rutile tin(IV) oxide, pair made of aluminum at the tin position and indium at the tin position, charge -1, spin 1/2, about Cs symmetry, nucleus: Sn with 6 O at 2.02 to 2.11 Å, 3.72 Å from the atom with the most spin
functional: HSE
remark: the isotropic part lacks core polarization
isotropic ¹¹⁹Sn hyperfine coupling a: 16.1 MHz
axial ¹¹⁹Sn hyperfine coupling b (A∥ = a + 2b): -0.41 MHz